Yb_Al at the 180° (21-30) domain wall in wurtzite AlN, an IDB* with a kink every 2½ cells, whose step moves those kinks, charge 0, one defect per 82 Å² of wall
functional: r2SCAN+rVV10
remark: not checked against measurements
E_b (wall step through the defect, easier direction): 0.812 eV
energy barrier for the domain wall to step through the defect in the harder direction: 0.839 eV
maximum cumulative energy rise as the domain wall passes the defect, easier direction: 1.151 eV
maximum cumulative energy rise as the domain wall passes the defect, harder direction: 1.165 eV
total barrier to moving the same area of domain wall with no defect present: 1.025 eV

OH⁻ attack on a Si(OH)3-GeH3 cluster representing SiGe with Si–Ge bond rupture in aqueous medium, 3 further explicit waters, etchant at 1 mol/L, associative path
functional: ωB97M-V/SMD//B3LYP-D4
remark: this method missed its lab check; ωB97M-V's barriers for Ge and SiGe are far above those from measured etch rates
contribution of the gas-phase electronic energy to Δ‡G at T = 25 °C: 23.8 kJ mol⁻¹
continuum solvation correction ΔΔG_solv to the free-energy barrier at 25 °C: 21.1 kJ mol⁻¹
zero-point correction to the Gibbs free energy barrier at 25 °C: -1.8 kJ mol⁻¹
thermal enthalpy component of the free energy barrier at 25 °C: -4.0 kJ mol⁻¹
entropic component of the activation free energy (−TΔS, 25 °C): 12.3 kJ mol⁻¹

amorphous Al2O3 with 7.2 OH per nm², H2 adsorbed on a full inhibitor layer of iodoethane (bound by EtI + H* → C2H5* + HI; 4.5 per nm²), 1.11 nm² cell
functional: r2SCAN+rVV10
remark: this method missed its lab check on layers' densities and losses; one patch of a glass that a learned potential made; the slab has a lower form
adsorption energy for molecular (undissociated) adsorption, negative if favourable: -0.11 eV

amorphous Ga2O3, Ga atom (bonded to 4 O; 3.89 Å from the defect) at an O vacancy (charge +2; the missing O was bonded to 3 Ga; nearest metals Ga at 2.3 Å, Ga at 2.4 Å, Ga at 2.7 Å, Ga at 3.0 Å and Ga at 3.3 Å)
functional: HSE06 on r2SCAN geometries
remark: such values missed their lab check; a learned potential made the glass
gallium-71 quadrupolar coupling C_Q: 11.2 MHz

4H-SiC, B_Si–F_C pair, 4H polytype, charge 0, Cs symmetry
functional: PBEsol at r2SCAN's lattice
mean B–C distance (defect B to 3 C neighbours): 1.642 Å
d(F–Si) at the defect: 1.661 Å

hydroxylated monoclinic HfO2(-111), with 2.3 terminal OH and 2.3 bridging OH per nm², O atom (bonded to C, and to Hf of the surface) of intact adsorbed acetic acid, coverage 0.76 per nm²
functional: r2SCAN on r2SCAN+rVV10 geometries
remark: at best metastable, as a reacted form is lower
O Bader charge (ground state): -1.27 e
O Bader charge (core-hole state, incl. hole charge): -0.73 e
ΔN_Bader of the adsorbate (core-hole state minus ground state, overestimates charge transfer): 0.16

Si-doped monoclinic ZrO2 (P21/c) with 6.25% of cation sites doped and uncompensated O vacancies on 3.12% of O sites, stress-free, one quasi-random Zr30Si2O62 cell
functional: DFT-r2SCAN
remark: not checked against measurements
total energy difference with respect to the polar Pca2_1 polymorph: -36.1 meV per formula unit

gas-phase reaction GeF4 + H2O → GeF3(OH) + HF
functional: ωB97M(2)//PBE0-D3(BJ)
remark: not checked against measurements
reaction enthalpy change, ΔH_rxn (298 K): 11.9 kJ mol⁻¹

O vacancy filled by one H in amorphous InGaZnO4, mean over 4 sites with 1 In + 1 Ga + 2 Zn around the site
functional: DFT-HSE06
remark: a learned potential made the glass; not checked against measurements
ΔE per H for filling the vacancy from H2(g), q = 0 (empty) → +1 (filled), E_F = E_CBM (negative = favorable): -0.77 eV

bond scission of adsorbed CH2NH2 that gives CHNH2* and H* on iridium (111)
functional: r2SCAN+rVV10//rev-vdW-DF2
remark: the same calculation in rev-vdW-DF2 missed its lab check
reaction barrier measured from the adsorbed reactant: 0.45 eV

gaseous tetramethoxotin (Sn(OMe)4), C atom (bonded to 3 H and O; one of 4 alike), isolated molecule
functional: r2SCAN on r2SCAN+rVV10 geometries
C Bader charge (ground state): 0.47 e
C Bader charge (core-hole state, incl. hole charge): -0.57 e

the coincidence interface of Al(111) with Al-terminated α-Al2O3(0001), matched at 3:1 surface cells, rotated by 30°, Al2O3 strained by 2.8% and 2.8%
functional: r2SCAN+rVV10
remark: not checked against measurements; an idealized interface
energy per unit area to cleave the Al just behind its interfacial layer: 2.01 J/m²